DFT results

At the r2SCAN+U level, a substitutionally disordered alloy of La₀.₆₂₅Y₀.₃₇₅VO₃ in #14 shows an energy of mixing of 17.5 meV per atom, an alloy interaction parameter of 0.374 eV per shared site, a net magnetic spin moment μ_spin of 0.00 μB per atom, a crystallographic density D_x of 6.13 g cm⁻³ and a deviation from Vegard's law, (V − V_Vegard)/V_Vegard of 0.4 %.